DFT results

wurtzite GaN [P63mc], W on Ga's site, charge +2, spin 1/2, about Cs symmetry, nucleus: Ga with 4 N at 1.92 to 2.00 Å, 3.27 Å from the atom with the most spin, mean of 2 alike by HSE06 (remark: the isotropic part lacks core polarization) -> ⁶⁹Ga principal hyperfine coupling constant (smallest in magnitude) 99.7 MHz, middle principal value of A(⁶⁹Ga) by magnitude 100 MHz, ⁶⁹Ga A-tensor eigenvalue of largest magnitude 120 MHz
individual Ag atom on the (100) surface of Mo by PBEsol (remark: the same calculation in r2SCAN+rVV10 missed its lab check on barriers) -> E_a for hopping along the fast-diffusion direction 0.469 eV
AlN2Ti [I4_1/amd, #141], C interstitial (C_i), another low site, C takes a site of N and pushes that atom out, C next to 3 Al and 3 Ti, host N displaced off the lattice sites, 0.04 Å from the nearest ideal N site by r²SCAN -> minimum C-Al distance 2.04 Å, minimum C-Ti distance 2.05 Å
diamond-cubic Ge [Fd-3m, #227], substitutional Nb atom (Nb_Ge), neutral, 1 unpaired electron, Nb relaxed off the site, like an interstitial beside a vacancy by r²SCAN (remark: rough, as its electronic state depends on the k-points) -> Nb displacement from the ideal lattice site 2.24 Å
bare (0001) β-Si3N4, C atom (in C2H6N; bonded to 3 H and N; 1.7 Å above the adsorbate-free surface's top heavy atom) of reacted Ti(NMe2)4 (split into C6H18N3Ti (on N and Si) and C2H6N (on Si)), coverage 0.67 per nm² by HSE06 ΔSCF on r2SCAN+rVV10 geometries (remark: its lab check passed, but had no case like this; the surface is metastable, as it has a lower form; other products may be lower) -> C 1s binding energy (referenced to the vacuum level of the adsorbate-free surface, calibrated to one measured line) 290.38 eV
zinc-blende GaAs [F-43m], N on As's site next to interstitial H, net spin 1 μB at charge 0 and 0 μB at charge -1, in a metastable form at charge -1 by HSE06 (remark: such values missed their lab check) -> E_rel (q = 0, from the q = -1 geometry) 0.34 eV, Huang–Rhys factor in charge state 0, starting from the geometry of charge state -1 22, effective phonon energy at charge 0, 0/-1 configuration coordinate 15 meV, E_rel (q = -1, from the q = 0 geometry) 0.26 eV, Huang–Rhys factor in charge state -1, starting from the geometry of charge state 0 17, effective phonon energy at charge -1, 0/-1 configuration coordinate 15 meV
α-Al2O3, substitutional Ca on the Al site adjacent to substitutional Cl on the O site (Ca_Al–Cl_O), charge +1, spin 1/2, about C1 symmetry, nucleus: O with 3 Al at 1.85 to 1.94 Å, 1 Ca at 2.09 Å and 1 O at 2.09 Å, 2.09 Å from the atom with the most spin by DD-PBE0 on HSE06 geometries -> isotropic part of the ¹⁷O hyperfine tensor -87.4 MHz, anisotropic ¹⁷O hyperfine coupling constant b (A∥ = a + 2b) -68.1 MHz, ¹⁷O C_Q -6.13 MHz, net unpaired spin inside the atomic Voronoi polyhedron 0.401 electrons
cleavage of the Zr–O bond by aqueous OH⁻ in the Zr(OH)2F-OZr(OH)3 cluster model of ZrO2, 3 further explicit waters, etchant at 1 mol/L, hydrolysis by ωB97M-V/SMD//B3LYP-D4 (remark: this method missed its lab check; includes the metal's uptake of water; the metal may hold too few waters; forms with a further bridge, which can be much lower, were left out) -> ΔE_elec of the reactant complex vs. separated reactants -209.0 kJ mol⁻¹, relative electronic energy of the Zr–O cleavage transition state (separated reactants as zero) -165.0 kJ mol⁻¹